SmRuGe (Pnma) was studied in r2SCAN, where its heat of formation equals -0.72 eV atom⁻¹.
Within linear response in PBEsol, KIn2 (Imma) is found to have a λ of 0.80.
Within HSE06, SrUO4 (R-3m) is found to have a calculated min. direct gap of 3.90 eV and a calculated E$_{gap}$ with SO coupling of 3.37 eV.
Within an independent-particle absorption spectrum (r2SCAN+rVV10, shifted to HSE06's gap), BaSrNI (R-3m) is found to have an ion-clamped dielectric constant within the independent-particle approximation (IPA) of 5.12, a static birefringence Δn (IPA) of 0.045, an index of refraction n(λ → ∞) at the independent-particle level of 2.26, a spread of the absorption onset energy E$_{onset}$ between polarisations of 0.25 eV and a calculated absorption onset offset E$_{onset}$ − E$_{g}$ of 0.57 eV.
Within HSE06, In$_{3}$AsSe$_{3}$ (R3m) is found to have a calculated min. direct gap of 1.37 eV.
Within r2SCAN, Ti3AlH (Pm-3m) is found to have a heat of formation of -0.41 eV atom⁻¹.
AuKCl3 (I4/m, tetragonal) was studied in r2SCAN+rVV10, where its D$_{calc}$ equals 4.18 g/cm^3, its decomposition energy (negative if stable) equals 32 meV/atom and its atomization energy per atom equals 2.94 eV atom⁻¹.
rhombohedral BaTiO$_{3}$ (temperature: 300) was studied in Boltzmann equation in r2SCAN, where its orientationally averaged κ$_{lat}$ at 300 K from r2SCAN equals 7.3 W/(m·K). In the lab, BaTiO3 (P4mm) shows a thermal conductivity of 3 W/(m K) (ceramic).